DFT results

ordered Hf0.5Zr0.5O2 [Pc], v_O–Sr_Hf pair, polar orthorhombic phase, Hf and Zr in alternate (001) planes, charge -1, spin 1/2, on the O site with 2 Hf and 1 Zr at a mean 2.11 Å, about C1 symmetry, nucleus: Sr with 7 O at 2.33 to 2.89 Å, part of the defect, 3.67 Å from the atom with the most spin
functional: r²SCAN on HSE06 geometries
Voronoi atomic spin population ρ: 0.153 electrons

monoclinic HfO2 [P21/c], N on O's site next to interstitial Cu, charge -1, spin 1/2, on the O site with 4 Hf at a mean 2.20 Å, about C1 symmetry, nucleus: Hf with 7 O at 2.07 to 2.29 Å and 1 Cu at 2.68 Å, 2.68 Å from the atom with the most spin
functional: DD-PBE0 on HSE06 geometries
remark: this charge is never the stable one
Voronoi atomic spin population ρ: 0.164 electrons

monoclinic zirconia, Ni_Zr defect, charge +2, spin 1, about C1 symmetry, nucleus: Ni with 6 O at 1.84 to 2.00 Å, part of the defect, 1.92 Å from the atom with the most spin
functional: DFT-HSE06
remark: a lower, rearranged state exists
Voronoi atomic spin population ρ: -0.050 electrons
atomic s spin population ρs (PAW sphere): -0.003 electrons
Np↑ − Np↓ in the atom's PAW sphere: -0.006 electrons
d-orbital spin population in the atom's PAW sphere: -0.041 electrons

4H-silicon carbide, Ir_Si defect, 4H polytype, charge 0, spin 1/2, on the hexagonal site of Si, about Cs symmetry, nucleus: Ir with 4 C at 1.99 to 2.05 Å, part of the defect and with the most spin
functional: PBEsol on HSE06 geometries
Voronoi atomic spin population ρ: 0.319 electrons

silicon-I, S_Si–Pt_Si pair, charge +1, spin 1/2, about C1 symmetry, nucleus: Si with 3 Si at 2.34 to 2.37 Å and 1 Pt at 2.35 Å, 2.35 Å from the atom with the most spin
functional: DD-PBE0 on HSE06 geometries
Voronoi atomic spin population ρ: 0.178 electrons

3C-gallium phosphide, Zr_Ga defect, charge -1, spin 1, about Td symmetry, nucleus: Ga with 4 P at 2.33 to 2.37 Å, 3.91 Å from the atom with the most spin, mean of 12 alike
functional: DD-PBE0 on HSE06 geometries
remark: a mean over unlike nuclei or directions
Voronoi atomic spin population ρ: 0.023 electrons

cassiterite (tin dioxide), Tc_Sn defect, charge 0, spin 3/2, about D2h symmetry, nucleus: Sn with 6 O at 2.06 to 2.07 Å, 3.71 Å from the atom with the most spin, mean of 4 alike, the higher in isotropic coupling's size of 2 such
functional: PBEsol on HSE06 geometries
Voronoi atomic spin population ρ: 0.004 electrons

disilicon dinitride oxide (Si2N2O) [Cmc21], O_N–N_O pair, charge -1, spin 1/2, about C1 symmetry, nucleus: Si with 1 O at 1.61 Å and 2 N at 1.75 Å, with the most spin
functional: DFT-HSE06
remark: this charge is never the stable one
Voronoi atomic spin population ρ: 0.623 electrons
atomic s spin population ρs (PAW sphere): 0.103 electrons
Np↑ − Np↓ in the atom's PAW sphere: 0.168 electrons
d-orbital spin population in the atom's PAW sphere: 0.019 electrons